formula & symmetry & functional & ⟨Γ/ω⟩ (phonon BTE, r2SCAN, 300 K) [%] \\
\hline
BiSb3S6 & P21/m & Boltzmann equation in r2SCAN+rVV10 & 9.28 \\
SbSe$_2$ & Cmc2$_1$ & Boltzmann equation in r2SCAN+rVV10 & 8.00 \\